{"formula": "InTe", "sg": "No. 194", "case": "two-dimensional (2D) nanosheet, 2 layers", "xc": "r2SCAN+rVV10", "E_vac − E_CBM [eV]": 4.00}
{"formula": "ScBi2SbTe6", "case": "two-dimensional (2D) nanosheet", "xc": "HSEsol", "remark": "doubtful", "E_vac − E_CBM [eV]": 3.94}